Calculated properties

- AlGa₅N₆ in Cm, neutral Ga vacancy defect (VGa) (site 4 of 5), 24-atom cell: PBE average outward displacement of the defect's nearest neighbors 0.195 Å, maximum host-atom displacement 0.228 Å
- ordered Sn₀.₅Si₁.₅GeC in P3m1, neutral Ge-on-Sn antisite (GeSn), 32-atom cell: PBEsol average outward displacement of the defect's nearest neighbors -0.135 Å, maximum host-atom displacement 0.143 Å
- TiGeO4 in Cmmm, neutral O vacancy (next to 2 Ge and 1 Ti), 24-atom cell: PBEsol average outward displacement of the defect's nearest neighbors 0.013 Å, maximum host-atom displacement 0.136 Å
- ordered Ge₀.₄Si₀.₆ in Cm, neutral Si vacancy defect (VSi) (site 1 of 6), 30-atom cell: PBE average outward displacement of the defect's nearest neighbors -0.285 Å, maximum host-atom displacement 0.512 Å
- AlMoB MAB phase, neutral Mo vacancy defect (VMo), 30-atom cell: r2SCAN (remark: doubtful: the result may have an error that comes from the set-up or the analysis) average outward displacement of the defect's nearest neighbors -0.041 Å
- In2Ga2As3Sb in P1, neutral Sb-on-As antisite (site 2 of 3), 32-atom cell: PBE average outward displacement of the defect's nearest neighbors 0.134 Å, maximum host-atom displacement 0.138 Å
- Al₂GaIn₃P₆ in P-4m2, neutral In-on-Al antisite (InAl), 24-atom cell: PBE average outward displacement of the defect's nearest neighbors 0.144 Å, maximum host-atom displacement 0.147 Å
- Ga₂InAs₃ in Cm, neutral In vacancy defect (VIn), 30-atom cell: LDA average outward displacement of the defect's nearest neighbors -0.388 Å, maximum host-atom displacement 0.483 Å
- Nb₂HfCN₂ in P-3m1, neutral Nb-on-Hf antisite (NbHf), 24-atom cell: PBEsol average outward displacement of the defect's nearest neighbors 0.032 Å, maximum host-atom displacement 0.080 Å
- skutterudite CoAs3 in Im-3, neutral As-on-Co antisite, 32-atom cell: PBE average outward displacement of the defect's nearest neighbors 0.206 Å, maximum host-atom displacement 0.225 Å
- bcc Fe, neutral Fe vacancy (VFe), 32-atom cell: PBEsol average outward displacement of the defect's nearest neighbors -0.061 Å, maximum host-atom displacement 0.061 Å
- V₃Bi₃N₈ in Pm, neutral Bi vacancy defect (Va(Bi)) (site 3 of 3), 28-atom cell: PBE average outward displacement of the defect's nearest neighbors 0.155 Å, maximum host-atom displacement 0.296 Å
- ordered ZnSe₀.₄Te₀.₆ in Cm, neutral Te-on-Se antisite (TeSe) (site 1 of 2), 30-atom cell: PBEsol average outward displacement of the defect's nearest neighbors 0.127 Å, maximum host-atom displacement 0.132 Å
- InNi₆As in P4/mmm, neutral Ni vacancy defect (VNi) (next to 4 As and 8 Ni), 32-atom cell: PBE average outward displacement of the defect's nearest neighbors -0.036 Å, maximum host-atom displacement 0.055 Å
- ordered Li₂Ge₀.₅Si₀.₅S₃ in Cm, neutral Li vacancy defect (VLi) (site 1 of 2), 36-atom cell: PBE average outward displacement of the defect's nearest neighbors -0.056 Å, maximum host-atom displacement 0.169 Å
- BiSb₃Se₂Te₄ in P1, neutral Bi-on-Sb antisite (BiSb) (site 2 of 3), 30-atom cell: PBE+D3(BJ) average outward displacement of the defect's nearest neighbors 0.052 Å, maximum host-atom displacement 0.081 Å